Simulation summary

antipolar o-ZrO₂ (001) film (Pbca, freestanding, 6 cation layers thick), Miller indices referred to the 10.1 × 5.3 × 5.1 Å cell, unpassivated, 1 Ti_Zr per 53 Å² surface cell, dopants in the outermost cation layer
functional: LDA on r2SCAN+rVV10 geometries
remark: the same calculation in r2SCAN+rVV10 missed its lab check
segregation energy from the film's middle (negative if favorable): -0.900 eV per Ti